Calculated properties

[PET-OMat-S+D3(BJ) (machine-learned potential)] HfZrSSe3 (P3m1, no. 156), neutral Zr_{Se} defect (site 2 of 3), vs. pure elements, 24 atoms/cell: formation enthalpy = 2.75 eV
[DFT (r2SCAN)] HfTa2C3 (Immm), neutral Ta vacancy, 30-atom cell, from the pure elements: formation enthalpy = 4.96 eV
[revPBE+D3(BJ)] CdHg2SeTe2 (P3m1, no. 156), neutral V_{Cd} defect, vs. pure elements, 24 atoms/cell (remark: doubtful: it includes the strain energy of another functional's geometry): formation enthalpy = 2.31 eV
[DFT-PBEsol] trigonal Te, neutral O_{i} defect, vs. pure elements, 27 atoms/cell: formation enthalpy = -0.58 eV
[DFT-PBEsol] CdPtF6 (R-3, no. 148), neutral Cd_{Pt} defect, vs. pure elements, 32 atoms/cell: formation enthalpy = 0.69 eV
[SevenNet-0 (machine-learned potential)] HfZr3Ti2N6 (Cm), neutral N vacancy (next to 2 Hf, 2 Ti and 2 Zr), 36-atom cell, from the pure elements: formation enthalpy = 2.92 eV
[PBE+D3(BJ)] WMoO4 (P-6m2, no. 187), neutral O_{i} defect, vs. pure elements, 24 atoms/cell: formation enthalpy = 2.82 eV
[MS2] NaTaN2 (R-3m), neutral Na vacancy, 28-atom cell, from the pure elements (remark: doubtful: it includes the strain energy of another functional's geometry): formation enthalpy = 2.73 eV
[DFT-PBEsol] PbBi2TiO6 (R3, no. 146), neutral Li_{i} defect, vs. pure elements, 30 atoms/cell: formation enthalpy = -0.65 eV
[DFT-PBE] In2GaP3 (P3m1, no. 156), neutral V_{Ga} defect, vs. pure elements, 24 atoms/cell (remark: doubtful: it includes the strain energy of another functional's geometry): formation enthalpy = 3.77 eV
[MACE-MPA-0 (machine-learned potential)] MoVS2Se2 (P-6m2, no. 187), neutral Mo_{S} defect, vs. pure elements, 24 atoms/cell (remark: doubtful: it includes the strain energy of another functional's geometry): formation enthalpy = 4.54 eV
[DFT-PBEsol] CuAl7 (C2/m, no. 12), neutral Cu_{Al} defect (site 2 of 4), supercell of 32 atoms, under copper-rich conditions: formation enthalpy = -0.14 eV
[DFT-PBE] Ge3Si7 (R3m, no. 160), neutral Si_{Ge} defect (next to 4 Ge), supercell of 40 atoms, under silicon-rich conditions (remark: doubtful: it includes the strain energy of another functional's geometry): formation enthalpy = 0.01 eV
[r²SCAN+D3(BJ)] W4S7Se (P3m1, no. 156), neutral S_{Se} defect, vs. pure elements, 48 atoms/cell (remark: doubtful: it includes the strain energy of another functional's geometry): formation enthalpy = -0.70 eV
[PBE+D3(BJ)] AlGaN2 (P3m1, no. 156), neutral H_{i} defect, vs. pure elements, 36 atoms/cell (remark: doubtful: it includes the strain energy of another functional's geometry): formation enthalpy = 3.29 eV
[DFT-PBEsol] Cr3Si-type Nb3Si, neutral V_{Nb} defect, supercell of 32 atoms, under niobium-rich conditions (remark: doubtful: it includes the strain energy of another functional's geometry): formation enthalpy = 2.39 eV